Simulation summary

Calculations on Sn4MoRe3W4 in Amm2 with SevenNet-l3i5 (machine-learned potential) yield a bulk elastic modulus of 154 GPa.

Calculations on BiAcLi2RbSb in C2/m with HSE06 yield a bulk elastic modulus of 24 GPa.

Calculations on the InLaSr(11-20) surface in P63/mmc (11.2 Å thick film) with mBEEF yield an E_vac − E_F of 3.20 eV.

Calculations on neutral V_{Ba} (9-fold site) in Ba2As in Pnma (supercell size: 24 atoms, chemical potential limit: As-rich) with PET-OMat-S (machine-learned potential) yield a ΔE_f of -1.06 eV.

With r2SCAN, we obtain for InPtRh2 in P4/mmm a length of lattice vector a of 4.027 angstrom and a cell length c of 3.810 angstrom.

With r2SCAN+SOC, we obtain for a neutral Zr vacancy (site 3 of 3) in HfZr3P4 in P3m1 (32-atom cell, from the pure elements) (remark: doubtful: it includes the strain energy of another functional's geometry) a ΔE_f of 4.03 eV.

Calculations on Co_{Au} (site 2 of 2) in AuCsF4 in C2/m (substituted fraction x = 1/4) with DD-r2SCANH yield a calculated maximum gap around the Fermi energy of 7.124 eV, a calculated HOMO-LUMO gap of 7.124 eV, a total magnetization of the cell of 4 μB and a largest on-site spin moment of 3.372 μB.

Calculations on neutral V_{Se} (site 2 of 2) in MoSeTe in P-3m1 (36-atom supercell) with rVV10 (remark: doubtful) yield a total magnetization of the cell of 0.114 μB and a largest on-site spin moment of 0.029 μB.

With r2SCAN+SOC, we obtain for Br_{S} (site 1 of 3) in PdTi4S8 in C2/m (substituted fraction x = 1/16) an electronic density of states near the Fermi level (within about 0.4 eV) of 0.417 states/eV per atom.

With PBEsol, we obtain for TaLa2LiO6 in R-3 a volume of 12.4 Å^3/atom.

With HSE06, we obtain for the BiTiHf(010) surface in Pnma (7.6 Å thick film) (remark: doubtful: it includes the strain energy of another functional's geometry) a surface energy γ of 1.66 J m⁻².

With SevenNet-0 (machine-learned potential), we obtain for neutral Ca_{Ta} in TaLaCa2N4 in Pmn21 (pure-element reservoirs, 32-atom supercell) (remark: doubtful: it relaxed to a cell whose proportions differ from the given one's by over 8%) a ΔE_f of 6.12 eV.

With PBEsol, we obtain for CoAg2Cu2 in I4/mmm a total magnetic moment per atom of 0.30 μ_B/atom.

With SG4, we obtain for ordered MgGeP0.5As1.5 in C2 a calculated maximum gap around the Fermi energy of 0.957 eV and a calculated HOMO-LUMO gap of 0.957 eV.

With WC, we obtain for Ge_{Ga} in GaPt2Ti in Pmmn (substituted fraction x = 1/8) an electronic density of states near the Fermi level (within about 0.4 eV) of 0.571 states/eV per atom.

Calculations on the (001) surface of Rb2SrSnTe4 in I-42m (15.9 Å film) with PBEsol yield an ionization potential (IP) of 5.23 eV.

With r2SCAN+SOC, we obtain for Nb_{Ta} in Al3RhTa2 in P63/mmc (substituted fraction x = 1/12) (remark: doubtful: it includes the strain energy of another functional's geometry) an energy of substitution of -0.14 eV.

Calculations on neutral Sb_{i} in SnAuSb in P3m1 (27-atom supercell) with AM05 yield an electronic density of states near the Fermi level (within about 0.4 eV) of 0.469 states/eV per atom.

Calculations on Sb3Se4 in R-3m with r2SCAN+rVV10 (remark: doubtful: it includes the strain energy of another functional's geometry) yield an E_f of -0.18 eV atom⁻¹.

With HSE06, we obtain for the Cr6Ti7(10-11) surface in R-3m (4.1 Å thick film) a calculated energy band gap of 0.00 eV.

Calculations on a neutral O interstitial in VNbO4 in Pmma (24-atom cell) with r2SCAN yield a maximum host-atom displacement of 0.500 angstrom.

With OFR2, we obtain for the ZnCoRhTi(110) surface in F-43m (6.2 Å thick film) a calculated energy band gap of 0.00 eV.

Calculations on SnPb4Te5 in I4/mmm with HSE06 yield a length of lattice vector a of 4.587 angstrom, a cell length c of 32.44 angstrom, a calculated density of 7.714 g/cm3, a mean nearest-neighbor separation of 3.223 angstrom and a shortest interatomic contact of 3.190 angstrom.

With PBEsol, we obtain for the Zr6NO2(001) surface in Pnnm (19.4 Å thick film) a surface energy γ of 1.91 J m⁻².